Calculated properties

Q: What does GGA-PBEsol give for Ti4CuAgAl6 in C2/m?
A: The mean density of states in a window of roughly ±0.4 eV centred on EF is 0.527 states/eV per atom.

Task: estimate the GGA-PBEsol result for Rh3Al in P4/mbm (on the lattice of Pd3Al).
Answer: mean density of states in a window of roughly ±0.4 eV centred on EF 0.981 states/eV per atom

Q: What does HSE give for CoNi3Ga4Ge4 in I-42m (ε_[110] = -2.4%, uniaxial)?
A: The mean density of states in a window of roughly ±0.4 eV centred on EF is 0.306 states/eV per atom, the elastic strain energy is 4.190 meV per atom and the uniaxial stress (tension positive) is -4.039 GPa.

Task: estimate the r2SCAN+SOC result for SrAu2AgAl2 in C2/m.
Answer: mean density of states in a window of roughly ±0.4 eV centred on EF 0.337 states/eV per atom

Q: What does DFT-LDA give for Hf3Zr3Rh4Cu2 in I4/mmm?
A: The mean density of states in a window of roughly ±0.4 eV centred on EF is 0.829 states/eV per atom.

Q: What does BEEF-vdW give for MgSc2Hf in Cmmm?
A: The mean density of states in a window of roughly ±0.4 eV centred on EF is 1.117 states/eV per atom.

Task: estimate the GGA-PBEsol result for Rb2AgTeH in P4/mmm.
Answer: mean density of states in a window of roughly ±0.4 eV centred on EF 0.195 states/eV per atom

Q: What does HSEsol give for MoNb5N6 in P-62m?
A: The mean density of states in a window of roughly ±0.4 eV centred on EF is 0.134 states/eV per atom.

Task: estimate the optB86b-vdW result for Zr8AgAuIn2 in C2/m ((001) biaxial strain, ε = +2%).
Answer: mean density of states in a window of roughly ±0.4 eV centred on EF 1.009 states/eV per atom

Task: estimate the optB86b-vdW result for Ta6VCr2Co3 in Immm.
Answer: mean density of states in a window of roughly ±0.4 eV centred on EF 0.838 states/eV per atom, spin polarization near the Fermi level 19.13 % and maximum local spin moment 0.855 Bohr magnetons

Q: What does r²SCAN give for Ti2AlN in C2/m?
A: The mean density of states in a window of roughly ±0.4 eV centred on EF is 0.480 states/eV per atom and the Γ-point frequency of the computational cell's topmost phonon branch is 621.2 1/cm.

Q: What does SG4 give for Sr2GaSi in C2?
A: The mean density of states in a window of roughly ±0.4 eV centred on EF is 0.501 states/eV per atom.

Task: estimate the GGA-PBEsol result for Ba2Ca6Zn3Ag in I4mm.
Answer: mean density of states in a window of roughly ±0.4 eV centred on EF 0.864 states/eV per atom, Hill-averaged shear modulus GH 14.93 GPa, Young's modulus E in the Hill approximation 37.10 GPa, Γ-point frequency of the computational cell's topmost phonon branch 183.8 1/cm, alloy formation enthalpy from the P4mm parent compounds BaCa3Zn2 and BaCa3Ag2 -0.331 meV per atom and νH 0.243

Q: What does GGA-PBEsol give for ZrTa3Si3GeTe4 in Cm?
A: The mean density of states in a window of roughly ±0.4 eV centred on EF is 0.400 states/eV per atom.

Q: What does GGA-PBEsol give for W2NbMo in P-1?
A: The mean density of states in a window of roughly ±0.4 eV centred on EF is 0.452 states/eV per atom, the Hill-averaged shear modulus GH is 125.3 GPa, the Young's modulus E in the Hill approximation is 326.6 GPa, the Γ-point frequency of the computational cell's topmost phonon branch is 271.5 1/cm, the alloy formation enthalpy from the P21/m parent compounds WMo and WNb is -43.82 meV per atom and the νH is 0.303.

Q: What does HSE give for Na4Ni3Pd3 in Cm?
A: The mean density of states in a window of roughly ±0.4 eV centred on EF is 0.231 states/eV per atom, the spin polarization near the Fermi level is -11.09 % and the maximum local spin moment is 1.043 Bohr magnetons.